[r2SCAN+rVV10] bare (110) face of tungsten, reaction Hf(NMe2)4 → C8H23HfN4* + H* (by C-H scission; Hf(NMe2)4 = tetrakis(dimethylamido)hafnium) at a full inhibitor layer of aniline (bound by aniline → C6H6N* + ½ H2; 2.7 per nm²), less one molecule per cell,, 1.48 nm² of surface per supercell (remark: not checked against measurements): ΔETS (vs. separated reactants) = -0.40 eV, barrier height measured from the adsorbed state = 0.67 eV, ETS(inhibited) − ETS(uninhibited), each at its best site = 3.21 eV, ΔE, separated reactants → adsorbed products = -1.73 eV